DFT results

Crystal  Symmetry  System  Method  Unit-cell parameter a [Å]  Mean dopant–neighbour distance over the 12 closest atoms [Å]  Change in cell volume per atom [%]
Ir3 Ru1  Pm3̄m  copper replacing iridium (CuIr), 1 in 24  r2SCAN meta-GGA  3.822  2.710  -0.403